According to DFT (PBEsol), monoclinic SrCu₂N₂ [P2/m, no. 10] has a min. internuclear distance of 1.833 Å.
According to r2SCAN meta-GGA, orthorhombic In₂GaSb₃(0 1 0) [Imm2, no. 44] (6.8 Å film) has a calculated E_g of 0.22 eV.
At the r2SCAN meta-GGA level, InAlNSb [P3m1] shows a volume per atom of 21.6 Å3/atom.
At the DFT (PBE) level, hexagonal close-packed Tb(0001) (5.8 Å film) (remark: not the ground state) shows a surface energy per unit area of 0.78 J m⁻².
At the r2SCAN meta-GGA level, a neutral O vacancy in ZnCr2O4 [I41/amd] (28-atom cell) shows a net spin magnetization integrated over the cell of 0.001 μ_B and a maximum local spin moment of 2.938 μ_B.
According to GFN1-xTB (tight binding), NbWMo2S8 [Pmm2] has an electronic density of states near the Fermi level (within about 0.4 eV) of 0.319 states/eV per atom, a G_H of 24.89 GPa, an E_Hill of 64.81 GPa, a maximum zone-centre vibrational frequency of the computational cell of 426.1 1/cm and a mixing enthalpy with respect to Pmma WMoS₄ and Pmma NbMoS₄ of 1.306 meV atom⁻¹.
According to r2SCAN meta-GGA, vanadium substituting for titanium (site 1 of 2) in rhombohedral ordered Zr₀.₄Ti₀.₆N [R-3m, no. 166] (1 in 12) has a lattice constant a of 3.094 Å, a cell length c of 37.89 Å, a mean dopant-site bond length (CN = 6) of 2.148 Å and a relative change in volume per atom of -0.423 %.
At the DFT (PBEsol) level, Ge_Si (site 1 of 2) in orthorhombic Co₄HfZrSi₄ [Cmmm, no. 65] (25% Ge) shows an electronic density of states near the Fermi level (within about 0.4 eV) of 0.622 states/eV per atom.